Within HSE06, a C self-interstitial complexed with a substitutional Si atom in diamond (carbon) (charge +1, spin 1/2, about Cs symmetry, nucleus: C with 3 C at 1.30 to 1.40 Å, part of the defect, 1.3 Å from the atom with the most spin) is found to have an A_iso(¹³C) of -20.5 MHz, a ¹³C anisotropic hyperfine parameter b (A∥ = a + 2b) of -2.26 MHz, an atomic spin population (Voronoi partitioning) of 0.005 electrons, a s contribution to the site's PAW-sphere spin magnetisation of -0.003 electrons and an atomic p spin population ρ_p (PAW sphere) of -0.006 electrons.